| compound | symmetry | functional | energy of mixing from ZrCuGeAs and ZrCuSiAs in the P4/nmm structure [meV/atom] |
|---|---|---|---|
| Zr2Cu2SiGeAs2 | P-4m2, No. 115 | GGA-PBEsol | 3.049 |